Simulation summary

* TaHf2SSe5, point defect V_Hf^0 (next to 2 S and 4 Se) in a sheet, 27 atoms per supercell: HISS (remark: doubtful) density of states within about 0.4 eV of the Fermi level 0.193 states/eV per atom
* rocksalt HfC (Fm-3m): v2-sregTM density of states within about 0.4 eV of the Fermi level 0.140 states/eV per atom
* FeY4Ge8 (Pmm2): r2SCAN density of states within about 0.4 eV of the Fermi level 0.411 states/eV per atom, spin polarisation near the Fermi level -15.83 %, largest spin moment on one atom 2.132 μB
* permingeatite (Cu3SbSe4): vdW-DF3-opt2 density of states within about 0.4 eV of the Fermi level 0.379 states/eV per atom
* HgPd5P (P4/mmm), point defect Zn_Hg, 1 in every 4 substituted: vdW-DF3-opt1 density of states within about 0.4 eV of the Fermi level 0.431 states/eV per atom
* SnCu3 (P6_3/mmc): r2SCAN density of states within about 0.4 eV of the Fermi level 0.257 states/eV per atom
* B1 TaC: r2SCAN density of states within about 0.4 eV of the Fermi level 0.297 states/eV per atom
* Al3Ru2 (I4/mmm), point defect As_Al (next to 6 Al and 8 Ru), 16.7% As-doped: SCAN+rVV10 (remark: doubtful: the average over energy may be far from the value at the Fermi level itself, and can even change the other way) density of states within about 0.4 eV of the Fermi level 0.248 states/eV per atom
* Mn2Y3Ge7 (Cmmm): r2SCAN density of states within about 0.4 eV of the Fermi level 0.535 states/eV per atom
* AlAuNb (P-6m2), point defect Au_Nb^0, 36 atoms per supercell: r2SCAN+D3(BJ)+SOC density of states within about 0.4 eV of the Fermi level 0.539 states/eV per atom
* VNbC (C2/m), neutral antisite vanadium on the Nb sublattice, 36 atoms per supercell: r2SCAN density of states within about 0.4 eV of the Fermi level 0.541 states/eV per atom
* PdPt2Te4Se2 (Cm): rVV10 density of states within about 0.4 eV of the Fermi level 0.397 states/eV per atom, energy of mixing from Pt2PdTe6 and Pt2PdSe6 in the P-31m structure 9.549 meV/atom
* LaRu2Ga2B (P4/mmm), neutral Ga-on-B antisite, 24-atom cell: PBEsol density of states within about 0.4 eV of the Fermi level 0.340 states/eV per atom
* Fe7Pt3Ni2 (P2/m), neutral O interstitial, 24-atom cell: PBEsol density of states within about 0.4 eV of the Fermi level 0.912 states/eV per atom, spin polarisation near the Fermi level -21.75 %, net spin moment of the cell 42.55 μB, largest spin moment on one atom 2.712 μB
* Sn3Ge4Si5 (Cm), point defect V_Ge^0 (site 3 of 4), 24 atoms per supercell: r2SCAN density of states within about 0.4 eV of the Fermi level 0.183 states/eV per atom
* B2 FeSi: r2SCAN+rVV10 (remark: doubtful) density of states within about 0.4 eV of the Fermi level 0.487 states/eV per atom